First-principles data

* Ba2NiAg3Si2 [P3m1], at 4 GPa: r²SCAN density of states within about 0.2 eV of the Fermi energy 0.407 states/eV per atom
* L21 TiRu2Al: HSE density of states within about 0.2 eV of the Fermi energy 0.619 states/eV per atom, average electron speed at the Fermi level 4.491 10⁵ m/s
* rhombohedral NiSbSn [R-3m], (0001)-plane biaxial strain: -1.5%, cell clamped out of plane: rMS-RPBEl density of states within about 0.2 eV of the Fermi energy 0.502 states/eV per atom
* tetragonal SmRuGe [P4/nmm]: GGA-PBEsol density of states within about 0.2 eV of the Fermi energy 3.756 states/eV per atom, spin polarization around the Fermi energy 91.90 %, largest atomic spin magnetic moment 5.629 μB
* Li6Si [R-3m]: r2SCAN+rVV10 density of states within about 0.2 eV of the Fermi energy 0.261 states/eV per atom
* hexagonal YbPdAs [P-62m]: LAK (remark: doubtful: the pseudopotential, basis or grid may have caused an error) density of states within about 0.2 eV of the Fermi energy 0.486 states/eV per atom
* tetragonal In2GeTe4 [I-4m2], in the Bi2GeTe4 lattice: LDA density of states within about 0.2 eV of the Fermi energy 0.644 states/eV per atom
* tetragonal La2SnO2 [I4/mmm]: v2-sregTM density of states within about 0.2 eV of the Fermi energy 0.367 states/eV per atom
* trigonal Ti6Y2N [P-3m1], at 1.5 GPa: LDA density of states within about 0.2 eV of the Fermi energy 1.198 states/eV per atom
* orthorhombic NiAgCuAl [Pmmm], (001) plane strained biaxially by +1%: mBEEF density of states within about 0.2 eV of the Fermi energy 0.399 states/eV per atom, average electron speed at the Fermi level 6.198 10⁵ m/s, energy relative to the unstrained structure 2.066 meV/atom, ⟨σ∥⟩ (tension positive) 2.046 GPa
* Sc3Pd2Al3Ga [P-6]: TM density of states within about 0.2 eV of the Fermi energy 0.569 states/eV per atom
* tetragonal Sc4SbTe4 [I4/m]: GGA-PBEsol density of states within about 0.2 eV of the Fermi energy 0.315 states/eV per atom